Simulation summary

lutetium titanate (Lu₂Ti₂O₇) (C2/m, No. 12)
functional: SevenNet-0+D3(BJ) (machine-learned potential)
ΔHf: -3.45 eV/atom

Sc₂Ru₂Al (Immm, No. 71)
functional: r2SCAN
ΔHf: -0.57 eV/atom

Mg₄Au₄GaHg₃ (P4̄3m, No. 215)
functional: r2SCAN+rVV10
remark: doubtful: it includes the strain energy of another functional's geometry
ΔHf: -0.30 eV/atom

BaAgZn2 (R-3m)
functional: HSE06
ΔHf: -0.19 eV/atom

Rh₃PdPt₂O₆ (C2/m, No. 12)
functional: mBEEF
remark: doubtful: it includes the strain energy of another functional's geometry
ΔHf: -0.77 eV/atom

NbBS (R-3m)
functional: RPA@r2SCAN
ΔHf: -1.06 eV/atom

SrCaO₄ (P2/c, No. 13)
functional: PBEsol
ΔHf: -2.02 eV/atom

PtAuAgIn (P4₂/mmc, No. 131)
functional: r2SCAN
ΔHf: -0.24 eV/atom

Co₄GaAl₂Sn (Pmmm, No. 47)
functional: AM05
remark: doubtful: it includes the strain energy of another functional's geometry
ΔHf: -0.36 eV/atom

NaLuAs₂O₆ (R3, No. 146)
functional: GAM
remark: doubtful: it includes the strain energy of another functional's geometry
ΔHf: -1.63 eV/atom

K₃Ag₃Sb₂ (R3̄m, No. 166)
functional: rev-vdW-DF2
ΔHf: -0.34 eV/atom

Ca₂Au₃Si (R3̄m, No. 166)
functional: PBEsol
ΔHf: -0.62 eV/atom

Hf₄InAl (P6̄m2, No. 187)
functional: TM
ΔHf: -0.21 eV/atom

Au₃Ga₃SSe₅ (Cm, No. 8)
functional: rVV10
ΔHf: -0.24 eV/atom

Mg₆AuGa (I4/mmm, No. 139)
functional: HSE06
remark: doubtful: it includes the strain energy of another functional's geometry
ΔHf: -0.17 eV/atom

TiZnSb (P4/nmm, No. 129)
functional: HSE06
ΔHf: -0.17 eV/atom